Simulation summary

At the PBEsol + Landauer transport level, the fcc Cu Σ11 (113)[1-10] symmetric tilt GB with Ta at the boundary (on Cu sites, solute coverage 3.14 atoms/nm²) (remark: the same calculation in r2SCAN missed its lab check on pure metals' clean boundaries; may not be converged) shows a ΔγGB (specific resistance change from the clean GB) of 0.835 fΩ m², a specific resistance of 0.900 fΩ m², an average electron reflection coefficient of 50.5 % and an area-normalised Landauer conductance, G/A of 0.5618 ×10¹⁵ S/m².